Computed values

* orthorhombic BeSiN2, (120) surface plane: r²SCAN surface energy 2.5 J/m²
* Cs3Au3Bi2 (Cmcm), (110) surface plane: r²SCAN (remark: perhaps lowered by a distortion) surface energy 0.1 J/m²
* NiCoMnMo4B7N7SeS7Cl6 (P-3), (0001) surface: r2SCAN+rVV10 surface energy 0.1 J/m²
* Rb2AuBi (Cmcm), (110) surface plane: r²SCAN surface energy 0.3 J/m²
* Cu3AlTe4 (I-42m), (001) surface plane: r2SCAN+rVV10 surface energy 0.5 J/m²
* FeRuIr (P3m1), (01-11) surface: r²SCAN surface energy 2.4 J/m²
* LiBiSe2 (R-3m), (0001) surface plane: r2SCAN+rVV10 surface energy 0.4 J/m²
* LiAlH4 (Pnc2), (102) surface: r²SCAN surface energy 0.5 J/m²
* Ti3Ir8Ga (P4/mmm), (111) surface plane: r²SCAN surface energy 2.9 J/m²
* Ta2TcO7 (I-4m2), (101) surface plane: r²SCAN (remark: may be polar) surface energy 1.3 J/m²
* La3Fe4Sn13 (Pm-3n), (111) surface plane: r²SCAN surface energy 0.8 J/m²
* Mo2Re2H3 (P-3m1), (10-10) surface plane: r²SCAN surface energy 2.5 J/m²
* tetragonal Fe2B (I4/mcm), (101) surface: r²SCAN surface energy 2.6 J/m²
* LiCdBi (Pnma), (112) surface: r2SCAN+D4 surface energy 0.4 J/m²
* AlSi2C2N (P6_3mc), (10-10) surface plane: r²SCAN surface energy 2.6 J/m²
* MgBe8C3N2 (I-4m2), (107) surface plane: r²SCAN (remark: may be polar) surface energy 1.8 J/m²
* NbMnSi (P-62m), (11-20) surface plane: PBEsol surface energy 3.0 J/m²
* Y9Fe4Ni2 (P-1), (001) surface plane: r²SCAN surface energy 1.0 J/m²
* MnZn2 (Fd-3m), (111) surface plane: r²SCAN surface energy 1.3 J/m²
* Sc4TiN4 (I4/m), (001) surface plane: r²SCAN surface energy 1.4 J/m²
* Ti5Mn2Pd3 (R-3m), (10-10) surface: r²SCAN (remark: perhaps lowered by a distortion) surface energy 1.7 J/m²
* YNi2Pd4 (Cmmm), (151) surface plane: PBEsol surface energy 1.8 J/m²
* GaTi4SbO12 (Immm), (100) surface plane: r²SCAN surface energy 0.8 J/m²
* Nd6Fe2Ga (Immm), (011) surface plane: r²SCAN surface energy 1.0 J/m²